[r2SCAN] InGaZnO4 (amorphous), Ga atom (bonded to 5 O; to 4 O without the defect; 3.34 Å from the defect) at an O vacancy holding two H (charge 0; as two H on metals; the missing O was bonded to 1 Ga and 2 Zn; nearest metals Zn at 1.5 Å, Zn at 2.7 Å, Zn at 2.8 Å, Zn at 3.5 Å and Ga at 3.5 Å) (remark: not checked against measurements; a learned potential made the glass; the structure isn't a minimum in HSE06; includes a lasting rearrangement of the glass; with the core hole its sign may differ): initial-state chemical shift of the Ga 1s binding energy from its mean in the defect-free film = -0.06 eV, change in the atom's initial-state Ga 1s binding energy on introducing the defect = -0.01 eV